First-principles data

Q: What does MACE-MPA-0 (machine-learned potential) give for Au1 Br1 in P6<sub>3</sub>mc (remark: doubtful: it includes the strain energy of another functional's geometry)?
A: The total-energy difference E − E_I41/amd is 234.0 meV/atom.

Q: What does SevenNet-0 (machine-learned potential) give for Si2 Sn1 in P6/mmm (remark: doubtful: it relaxed to a cell whose proportions differ from the given one's by over 8%)?
A: The total-energy difference E − E_I41/amd is 33.63 meV/atom.

Q: What does LDA give for H2 O1 in P4<sub>2</sub>nm (remark: doubtful: it includes the strain energy of another functional's geometry)?
A: The total-energy difference E − E_I41/amd is 4.41 meV/atom.